First-principles data

HSE06 hybrid DFT predicts that a •N≡Ga3 dangling bond with an added H, near the interface of Si$_{3}$N$_{4}$ on GaN(1$\bar{1}$00) (distance from interface 2 into the GaN: 1.1 Å) (remark: one site in one model; shallow levels aren't counted; a lower structure may be missing) has a thermodynamically stable charge state for all Fermi levels in the GaN gap of 0.00 e.
TASK gives Si on Ga's site near the interface of Al2O3 on GaN(0001) (3.5 Å into the GaN from interface 1, the Ga face, (0001), of GaN against Al2O3) (remark: one site in one model; shallow levels aren't counted) a thermodynamically stable charge state for all Fermi levels in the GaN gap of 1 e.
TASK gives an O vacancy with added H near the interface of SiO2 on GaN(1-100) (0.7 Å into the amorphous SiO2 from interface 1) (remark: one site in one model; shallow levels aren't counted) a thermodynamically stable charge state for all Fermi levels in the GaN gap of 1 e.
HSE06 hybrid DFT gives interstitial H near the interface of Al2SiO5 on GaN(0001) (5.0 Å into the amorphous Al2SiO5 from interface 1, the Ga face, (0001), of GaN against Al2SiO5, bonded to 1 O at charge +1, bonded to 1 Si at charge -1) (remark: one site in one model; shallow levels aren't counted) a thermodynamically stable charge state for all Fermi levels in the GaN gap of 1 e.